Simulation summary

Y2Pt3 (space group C2/m, monoclinic) by r²SCAN => imaginary part of the interband dielectric function at 0.5 eV 66, imaginary part of the interband dielectric function at 0.75 eV 49, imaginary part of the interband dielectric function at 1 eV 30, imaginary part of the interband dielectric function at 1.25 eV 23, imaginary part of the interband dielectric function at 1.5 eV 20, imaginary part of the interband dielectric function at 2 eV 18
SrGa2Cl8 (space group P2/c, monoclinic) by r2SCAN+SOC => spin-orbit-induced spin splitting in the valence band 0.00 meV, α (VB spin splitting) 0.00 eV Å, energy separation of the spin-split conduction bands 0.00 meV, conduction-band spin-splitting constant α 0.00 eV Å